{"formula": "amorphous gallium zinc oxide with an atomic Ga:Zn ratio of 5:1", "case": "Ga atom (bonded to 4 O; 3.06 Å from the defect) at an O vacancy holding two H (charge +2; as one H on metal and a hydroxyl; the missing O was bonded to 2 Ga and 1 Zn; nearest metals Ga at 1.8 Å, Ga at 2.1 Å, Zn at 2.5 Å, Ga at 2.9 Å and Ga at 3.1 Å)", "xc": "LAK on r2SCAN geometries", "remark": "such values missed their lab check; a learned potential made the glass", "⁷¹Ga quadrupolar coupling constant C_Q [MHz]": -8.4}
{"formula": "In-Ga-Zn oxide (amorphous, 1:4:1 metal atomic ratio)", "case": "Ga atom (bonded to 4 O; 3.19 Å from the defect) at an O vacancy holding one H (charge -1; as H on metal; the missing O was bonded to 2 Ga and 1 Zn; nearest metals Zn at 1.6 Å, Ga at 1.7 Å, Ga at 1.9 Å, Ga at 3.2 Å and Ga at 3.2 Å)", "xc": "HSE06 on r2SCAN geometries", "remark": "such values missed their lab check; a learned potential made the glass; metals trap two of the electrons, and in HSE06 such forms are almost never as stable as charge +1", "⁷¹Ga quadrupolar coupling constant C_Q [MHz]": -13.2}
{"formula": "amorphous gallium zinc oxide with an atomic Ga:Zn ratio of 1:1", "case": "Ga atom (bonded to 4 O; 3.38 Å from the defect) at interstitial H (charge -1; as H on metal; nearest metals Zn at 1.7 Å, Zn at 1.7 Å, Ga at 3.1 Å, Ga at 3.2 Å and Ga at 3.4 Å)", "xc": "r2SCAN meta-GGA", "remark": "such values missed their lab check; a learned potential made the glass; usually not the lowest form at this charge", "⁷¹Ga quadrupolar coupling constant C_Q [MHz]": 14.4, "η (EFG)": 0.24}
{"formula": "amorphous Ga2O3", "case": "Ga atom (bonded to 4 O; 2.74 Å from the defect) at an O vacancy (charge 0; the missing O was bonded to 3 Ga; nearest metals Ga at 1.6 Å, Ga at 1.6 Å, Ga at 2.7 Å, Ga at 3.1 Å and Ga at 3.6 Å)", "xc": "LAK on r2SCAN geometries", "remark": "such values missed their lab check; a learned potential made the glass", "⁷¹Ga quadrupolar coupling constant C_Q [MHz]": -10.7}
{"formula": "amorphous In-Ga oxide (In:Ga = 1:2)", "case": "Ga atom (bonded to 4 O; 3.64 Å from the defect) at an O vacancy holding two H (charge 0; as two H on metals; the missing O was bonded to 3 Ga; nearest metals Ga at 1.9 Å, Ga at 2.3 Å, Ga at 2.7 Å, Ga at 3.0 Å and Ga at 3.3 Å)", "xc": "HSE06 on r2SCAN geometries", "remark": "such values missed their lab check; a learned potential made the glass; includes a lasting rearrangement of the glass", "⁷¹Ga quadrupolar coupling constant C_Q [MHz]": -12.3}
{"formula": "amorphous In-Ga oxide (In:Ga = 1:5)", "case": "Ga atom (bonded to 5 O at 1.85 to 2.00 Å), defect-free, quenched sample 8", "xc": "LAK on r2SCAN geometries", "remark": "such values missed their lab check; a learned potential made the glass", "⁷¹Ga quadrupolar coupling constant C_Q [MHz]": 12.4}
{"formula": "amorphous gallium zinc oxide with an atomic Ga:Zn ratio of 2:1", "case": "Ga atom (bonded to 4 O; 3.79 Å from the defect) at an O vacancy (charge 0; the missing O was bonded to 2 Ga and 1 Zn; nearest metals Ga at 1.7 Å, Zn at 1.7 Å, Ga at 2.4 Å, Ga at 3.2 Å and Ga at 3.5 Å)", "xc": "HSE06 on r2SCAN geometries", "remark": "such values missed their lab check; a learned potential made the glass", "⁷¹Ga quadrupolar coupling constant C_Q [MHz]": -11.6}